First-principles data

With r²SCAN+rVV10, we obtain for a neutral Be atom on Ga's site in clean GaP (110) (1.25 nm² cell) a Bader charge of Be in the topmost layer of 1.61 e, a Bader partial charge on beryllium in the 2nd atomic layer of 1.60 e, a Bader charge of Be in the second subsurface layer of 1.61 e, a q_Bader(Be), fourth atomic layer of 1.61 e and a Bader charge of the Be atom in the sixth atomic layer of 1.61 e.
With DFT-r2SCAN, we obtain for a Be_Ce center in ceria (CeO2) a Q_Bader(Be), q = +4 of 1.76 e, a Q_Bader(Be), q = +3 of 1.76 e, a Q_Bader(Be), q = +2 of 1.76 e and a Q_Bader(Be), q = -2 of 1.75 e.